Computed values

Task: estimate the r2SCAN+rVV10 result for Ac1 Bi1 S4 Tl2 in P2/m, #10.
Answer: nearest neighbours (Bi–S) 2.85 Å, nearest neighbours (Ac–S) 2.96 Å and nearest neighbours (Tl–S) 3.19 Å